O_i near the a-Al2O3/a-In3GaZn2O8 interface, 2.4 Å into the amorphous In3GaZn2O8 from interface 1, bonded to 2 Ga + 1 O at charge +2, bonded to 2 Ga + 1 Zn at charge -2 | TASK (remark: one site in one model; a metastable level in HSE06; the glass itself may hold the carrier; not converged with the cell's size; its depth differs with its charge; the same calculation in HSE06 missed its lab check) | transition level above valence band of amorphous In3GaZn2O8 (-1/-2) 0.07 eV